r²SCAN run on SiC (F-43m), interstitial H at the C core of the 30° Shockley partial, Burgers vector 1/6⟨112⟩, line along ⟨110⟩, glide plane (111), core structure: glide set, with its core atoms paired along the line, one defect per 12.3 Å of line (remark: this method missed its lab check in Si; the core shifts or is rebuilt, so it depends on the defects' spacing) finished: defect–dislocation interaction energy at EF = Eg/2 above the VBM, attraction counted as positive, charge 0 at the core and +1 in bulk = 2.36 eV, Eb to the dislocation (q = -1, Eb > 0 attractive) = 2.80 eV